[r²SCANh] Ca3Al2O6 (P21): net magnetic moment μ = 0.00 μB/atom
[r2SCAN] Ga6AgNa (P4/mmm, #123): E_f = -0.09 eV per atom
[PBEsol] NiLa2P2 (P63/mmc, #194): G = 48 GPa, elastic modulus = 124 GPa
[r2SCAN] Sn2ZnMgSr (P4/nmm, #129), (1 0 0)-oriented surface: WF = 3.75 eV
[r²SCAN+U] HfV2O6 (Pbcn): calculated direct gap Eg^dir = 0.71 eV, calculated E_gap with SO coupling = 0.71 eV
[perturbation theory (r²SCAN)] In2SrP2 (P63/mmc, #194): ε∞ (AMSET input) = 10.0
[PBEsol] Cu4Sc3Ge4 (Immm, #71): G = 71 GPa, elastic modulus = 178 GPa
[r2SCAN] Ac2GeO5 (Pnma, #62), (0 1 3)-oriented surface: surface energy = 0.99 J/m^2